Simulation summary

With ωB97X-D3(BJ), we obtain for gaseous SnMe2(OH)⁻ (singlet, anion of: hydroxodimethyltin) a Hirshfeld atomic charge of Sn of 0.02 e, a Hirshfeld fragment charge per coordinated methyl group of -0.32 e and a Hirshfeld charge on the OH ligand of -0.38 e.
Calculations on the gas-phase dissociative ionization e⁻ + HfCl3(NHtBu) → HfCl3 + NHtBu⁺ (rearranged) + 2 e⁻ with ωB97M-V//ωB97X-D3(BJ) (remark: not checked against measurements) yield a 0 K thermochemical limit for the reaction of 9.48 eV.
With DLPNO-CCSD(T)/CBS//B3LYP-D4 plus ωB97M-V/SMD solvation, we obtain for the hydrolytic cleavage of the Si–H bond in SiF3-H in liquid water (associative pathway in pure water, 3 extra explicit H2O) (remark: this method missed its lab check; in ωB97M-V/SMD it lies below a neighboring minimum, so is no barrier from that side) a relative free energy of the second transition structure (H transfer) at 25 °C, with the sum of the isolated reactants set to zero of 16.6 kJ/mol.
Calculations on substitutional magnesium (MgSi) in diamond cubic Si (charge 0, spin 1, about C3v symmetry, nucleus: Si with 4 Si at 2.35 to 2.36 Å, 5.81 Å from the atom with the most spin, mean of 6 alike) with HSE06 (remark: the isotropic part lacks core polarization) yield an eigenvalue of A(²⁹Si) closest to zero of -1.68 MHz, an intermediate-magnitude principal value of the ²⁹Si hyperfine tensor of -1.85 MHz and a ²⁹Si principal hyperfine coupling constant of largest magnitude of -5.16 MHz.
With rev-vdW-DF2, we obtain for Co(CO)3 adsorbed on Si-terminated CoSi2(111) precovered with 2.7 O per nm² (1.12 nm² cell) (remark: this method missed its lab check on clean surfaces; the surface itself rearranges) a ΔEf [Co(s), CH4(g), H2O(g), H2(g) reference] of 4.19 eV.
With r2SCAN, we obtain for monoclinic HfO2 of space group P21/c with a cation-site Ce fraction of 6.25%, dopants filling adjacent cation planes in sequence normal to the polar phase's b axis (variable-cell relaxation to zero stress, Hf30Ce2O64 supercell) a shortest cell edge in the pseudocubic setting of 5.145 angstrom, a second-longest pseudocubic lattice parameter of 5.204 angstrom and a longest pseudocubic axis of 5.317 angstrom.
With PBEsol + transition-state theory with r2SCAN vibrations, we obtain for the Al vacancy on Al-terminated L12 Al3Lu(110) (unreconstructed, termination with the lowest surface energy) (remark: the same calculation in r2SCAN missed its lab check on pure metals' adatoms; a lower path may exist; this ideal face wouldn't be stable in equilibrium) a log10 of the in-plane defect diffusivity perpendicular to [001] in cm²/s at 300 °C of -13.1, a log10 of the surface mass-transport diffusivity δD (cm³/s) at 100 °C across [001], stoichiometric crystal of -32.0, a log10 of the surface mass-transport diffusivity δD (cm³/s) at 300 °C across [001], stoichiometric crystal of -24.2 and a log10 of the surface mass-transport diffusivity δD (cm³/s) at 400 °C across [001], stoichiometric crystal of -22.0.
Calculations on the aqueous conversion of [ZrCl(OH)3(H2O)2] (distorted octahedral, singlet) to [ZrCl(OH)3(H2O)3] (capped octahedral, singlet) (atom balance closed with H2O(liq)) with PBE0-D3(BJ)/SMD//B3LYP-D4 with no outer waters (remark: not checked against measurements) yield a standard Gibbs free energy change at 25 °C of 33.8 kJ/mol.